Calculated properties

Zr6RhPt (space group R-3) was studied in r²SCAN, where its volume-normalised absorption cross-section of a small spherical particle in water over 400–700 nm equals 14 μm²/μm³ and its volume-normalised absorption cross-section of a small spherical particle in water over 700–1350 nm equals 3.8 μm²/μm³.

Within r²SCAN, Ti4AlGe6Si (space group I-4m2) is found to have a G-modulus of 91.7 GPa, an elastic modulus (E) of 220 GPa, a Poisson's ratio of 0.20, a mass density of 6.02 g cm⁻³, a hydrostatic bulk modulus of 120 GPa and a Ranganathan–Ostoja-Starzewski anisotropy index of 0.17.

TiMo2Cr (space group F-43m) was studied in r²SCAN, where its reflectance dip wavelength equals 440 nm and its dip reflectance equals 57 %.

Within r²SCAN+rVV10, TbFe(CN)6·4H2O (space group Cmcm) is found to have an occupation n_5d per Tb atom of 1.3, a VBM-referenced center of mass of the occupied Tb 5d partial DOS of -4.11 eV, an occupation n_3d per Fe atom of 6.6, a VBM-referenced center of mass of the occupied Fe 3d partial DOS of -2.29 eV, an occupation n_2p per C atom of 2.5 and a VBM-referenced center of mass of the occupied C 2p partial DOS of -3.45 eV.

PbGa2PaBr8 (space group P2/m) was studied in HSE06, where its calculated band gap E_g equals 2.92 eV.

Within r²SCAN+U, Ba2CrO4 (space group P21/c) is found to have a C44 of 32.8 GPa, a C55 of 22.7 GPa, a C66 of 35.7 GPa, a C15 of -19.0 GPa, a C25 of -5.2 GPa and a C35 of 0.0 GPa.

Within r²SCAN, LaRhIrGa2 (space group I-4m2) is found to have an imaginary dielectric function ε_2 (interband only) at 3 eV of 11 and an imaginary dielectric function ε_2 (interband only) at 5 eV of 8.4.

SrCe2ZnN4 (space group Cmcm) was studied in r²SCAN + spin-orbit coupling, where its valence-band spin splitting Δ_v equals 0.00 meV, its valence-band spin-splitting constant equals 0.00 eV Å, its conduction-band spin splitting Δ_c equals 0.00 meV and its conduction-band spin-splitting coefficient α equals 0.00 eV Å.